Calculated properties

1. alpha-quartz SiO2 [P3221], N on O's site, charge 0, spin 1/2, about C1 symmetry, nucleus: O with 2 Si at 1.61 to 1.62 Å, 2.67 Å from the atom with the most spin: HSE06 hybrid DFT Fermi contact hyperfine coupling a_iso of ¹⁷O -2.13 MHz, anisotropic part b of the ¹⁷O hyperfine interaction (A∥ = a_iso + 2b) -3.73 MHz, ¹⁷O nuclear quadrupole coupling e²Qq/h -5.18 MHz, η 0.16, spin density integrated over the atom's Voronoi cell 0.018 electrons, p-projected spin magnetization within the atom's PAW sphere 0.016 electrons